Simulation summary

Formula & Space group & Method & Remark & Formation energy referenced to the Pmm2 phases of InBAl2Sb4 and InBAl2P4 [meV per atom] \\
\hline
orthorhombic Al2 B1 In1 P2 Sb2 & Pmm2 & LDA & doubtful: it includes the strain energy of another functional's geometry & 102.7 \\